{"formula": "Ac2NCl3", "sg": "Ibam", "xc": "r2SCAN+rVV10", "stiffness matrix element C44 [GPa]": 10.2, "stiffness matrix element C55 [GPa]": 10.4, "stiffness matrix element C66 [GPa]": 21.5}
{"formula": "NaEuTiNbO6F", "sg": "Imma", "xc": "HSE", "calculated minimum direct band gap [eV]": 2.37}
{"formula": "Al2Mo3Si4", "sg": "C2", "xc": "r²SCAN", "orbital-resolved DOS at EF for Mo 4d (eV⁻¹ per Mo atom)": 1.17, "orbital-resolved DOS at EF for Al 3p (eV⁻¹ per Al atom)": 0.13, "orbital-resolved DOS at EF for Si 3p (eV⁻¹ per Si atom)": 0.10}
{"formula": "AgCaSrBa2", "sg": "P4/mmm", "xc": "r²SCAN", "mean Bader charge on barium atoms [e]": 0.87, "mean Bader charge on strontium atoms [e]": -0.31, "mean Bader charge on calcium atoms [e]": 0.63, "mean Bader charge on silver atoms [e]": -2.06}
{"formula": "CuNi3Sr3", "sg": "Cmcm", "xc": "r²SCAN", "resistivity–mean free path product along the worst axis [×10⁻¹⁶ Ω m²]": 29.5}
{"formula": "Rh4TiY2Ge3", "sg": "P-4m2", "xc": "r²SCAN", "ε″ (interband, 3 eV)": 16, "ε″ (interband, 5 eV)": 7.8}
{"formula": "HoTb3K4S8", "sg": "R-3m", "xc": "r2SCAN+rVV10", "m*_DOS (electrons) [m_0]": 1.2, "effective density of states in the conduction band at 300 K [cm^-3]": 3.2e+19, "CB1–CB2 separation [eV]": 0.01, "effective hole mass [m_0]": 0.84, "effective hole mass for density of states calculations [m_0]": 1.7, "valence-band effective DOS at 300 K [cm^-3]": 5.4e+19}
{"formula": "C19H31ClN2O", "sg": "P1", "xc": "r2SCAN+rVV10", "convex hull distance ΔE_hull [meV atom⁻¹]": 109, "cohesive energy (E_coh) [eV atom⁻¹]": 4.50, "mass density [g cm⁻³]": 1.25}
{"formula": "Pd5Ni2La4", "sg": "P2/m", "xc": "r²SCAN", "heat of formation [eV atom⁻¹]": -0.68}
{"formula": "Sc4Ag3Zn", "sg": "P4/mmm", "xc": "r²SCAN", "unscreened Drude plasma frequency ħω_p [eV]": 4.31, "smallest principal Drude plasma energy ħω_p [eV]": 3.61, "position of the lowest plasmon resonance [eV]": 11.63, "plasmonic figure of merit −ε′/ε″ at 633 nm": 0.28, "αs (opaque sample) [%]": 43, "luminous transmittance of a 10 nm thick film [%]": 46}
{"formula": "C30H36B2O4", "sg": "P-1", "xc": "r2SCAN+rVV10", "m*_DOS (electrons) [m_0]": 6.7, "effective density of states in the conduction band at 300 K [cm^-3]": 4.3e+20, "CB1–CB2 separation [eV]": 0.77, "effective hole mass [m_0]": 12, "effective hole mass for density of states calculations [m_0]": 9.7, "valence-band effective DOS at 300 K [cm^-3]": 7.6e+20}
{"formula": "orthorhombic lanthanum gallate", "sg": "Pnma", "xc": "r²SCAN", "stiffness matrix element C11 [GPa]": 289, "stiffness matrix element C12 [GPa]": 108, "stiffness matrix element C13 [GPa]": 113, "stiffness matrix element C22 [GPa]": 270, "stiffness matrix element C23 [GPa]": 148, "stiffness matrix element C33 [GPa]": 334}
{"formula": "Ce2Tl3NaS6", "sg": "C2/m", "xc": "r2SCAN+rVV10", "number of electrons in occupied 3p states per S atom": 4.6, "occupied S 3p band center relative to the valence band maximum [eV]": -1.79}
{"formula": "SrYSe2F", "sg": "P4/nmm", "xc": "r²SCAN", "closest Sr–F contact distance [Å]": 2.49, "closest Y–Se contact distance [Å]": 2.60}
{"formula": "La6AuIn", "sg": "I4/mmm", "xc": "r²SCAN", "mean La Bader volume [Å³]": 31.8, "mean Au Bader volume [Å³]": 34.8, "mean In Bader volume [Å³]": 32.8}
{"formula": "Li4MnW3O12", "sg": "P2", "xc": "r2SCAN+U", "closest W–O contact distance [Å]": 1.81, "closest Li–O contact distance [Å]": 1.87, "closest Mn–O contact distance [Å]": 2.09}
{"formula": "PtNi4", "sg": "I4/m", "xc": "r²SCAN", "volume-normalised absorption cross-section of a small spherical particle in water over 400–700 nm [μm²/μm³]": 13, "volume-normalised absorption cross-section of a small spherical particle in water over 700–1350 nm [μm²/μm³]": 3.2}
{"formula": "Sr2La2MgRuO8", "sg": "P-1", "xc": "HSE", "calculated minimum direct band gap [eV]": 1.37}
{"formula": "Zn2Rh3Np", "sg": "P-3m1", "xc": "r²SCAN", "mean Np Bader volume [Å³]": 17.2, "mean Rh Bader volume [Å³]": 17.3, "mean Zn Bader volume [Å³]": 11.8}
{"formula": "IrIn8O8", "sg": "Fm-3m", "xc": "r²SCAN", "ε″ (interband, 3 eV)": 5.1, "ε″ (interband, 5 eV)": 2.6}
{"formula": "PdRu4Ti5", "sg": "P4/mmm", "xc": "r²SCAN", "stiffness matrix element C11 [GPa]": 377, "stiffness matrix element C12 [GPa]": 127, "stiffness matrix element C13 [GPa]": 157, "stiffness matrix element C33 [GPa]": 297, "stiffness matrix element C44 [GPa]": 83.1, "stiffness matrix element C66 [GPa]": 82.5}
{"formula": "AuIrLa2", "sg": "R-3m", "xc": "r²SCAN", "compression modulus [GPa]": 65}
{"formula": "Ba3MgIn2", "sg": "P4/mmm", "xc": "r²SCAN", "stiffness matrix element C11 [GPa]": 30.7, "stiffness matrix element C12 [GPa]": 17.3, "stiffness matrix element C13 [GPa]": 17.2, "stiffness matrix element C33 [GPa]": 28.7, "stiffness matrix element C44 [GPa]": 20.9, "stiffness matrix element C66 [GPa]": 20.4}
{"formula": "V3Fe2Pt3", "sg": "Immm", "xc": "r²SCAN", "heat of formation [eV atom⁻¹]": -0.44}
{"formula": "Sn2In3PtCa3", "sg": "P-62m", "xc": "r²SCAN", "unscreened Drude plasma frequency ħω_p [eV]": 3.24, "position of the lowest plasmon resonance [eV]": 12.22, "plasmonic figure of merit −ε′/ε″ at 633 nm": 0.03, "αs (opaque sample) [%]": 44, "luminous transmittance of a 10 nm thick film [%]": 19, "bandwidth of hyperbolic dispersion [eV]": 0.00}
{"formula": "AmFrTe4", "sg": "P4/nbm", "xc": "HSE", "calculated bandgap energy [eV]": 0.29}
{"formula": "Sc3Ni4Sn2", "sg": "P-3m1", "xc": "r²SCAN", "R at λ = 450 nm [%]": 45, "R at λ = 550 nm [%]": 42, "R at λ = 633 nm [%]": 48, "R at λ = 650 nm [%]": 49}
{"formula": "triclinic stannous pyrophosphate", "xc": "r²SCAN", "stiffness matrix element C45 [GPa]": -5.2, "stiffness matrix element C46 [GPa]": -1.7, "stiffness matrix element C56 [GPa]": -1.3}
{"formula": "UFr2Cl6", "sg": "P-3m1", "xc": "r2SCAN+U shifted to the HSE06 gap", "refractive index in the long-wavelength limit": 1.72, "ε∞": 2.94, "index of refraction at 589 nm": 1.74, "long-wavelength refractive-index anisotropy": 0.020, "birefringence Δn at 589 nm": 0.022, "νd": 39}
{"formula": "ZnAu4Ba2Ge3", "sg": "P-4m2", "xc": "r²SCAN", "shear modulus G [GPa]": 28.1, "elastic modulus [GPa]": 74.6, "Poisson's ratio ν": 0.33, "mass density [g cm⁻³]": 9.88, "bulk modulus B [GPa]": 72.9, "elastic anisotropy index Aᵁ": 0.69}
{"formula": "Ba5ZnAl5", "sg": "P-6m2", "xc": "r²SCAN", "shear modulus G [GPa]": 17.6, "elastic modulus [GPa]": 43.3, "Poisson's ratio ν": 0.23, "mass density [g cm⁻³]": 4.10, "bulk modulus B [GPa]": 27.1, "elastic anisotropy index Aᵁ": 0.18}
{"formula": "Sr2Ni3CuGe2", "sg": "P3m1", "xc": "r²SCAN", "number of electrons in occupied 3d states per Ni atom": 9.0, "centre of gravity of the occupied Ni 3d states with respect to the Fermi energy [eV]": -1.81, "number of electrons in occupied 3d states per Cu atom": 9.8, "centre of gravity of the occupied Cu 3d states with respect to the Fermi energy [eV]": -3.46, "number of electrons in occupied 4s states per Ge atom": 1.5, "centre of gravity of the occupied Ge 4s states with respect to the Fermi energy [eV]": -9.35}